First-principles data

HSE06 hybrid DFT gives MgCd3S3Te [Pmn21, orthorhombic] a formation energy of -0.90 eV/atom.